Calculations on Si diffusion along the Σ13 (510)[001] symmetric tilt grain boundary in fcc Al with PBEsol (remark: the same calculation in r2SCAN missed its lab check) yield an excess energy of Si on a substitutional site over the most favorable Si configuration there of 0.00 eV, an E(Si_Al + V_Al pair) − E(most stable Si state there) of 0.25 eV and an E(Si interstitial or interstitialcy) − E(most stable Si state there) of 0.16 eV.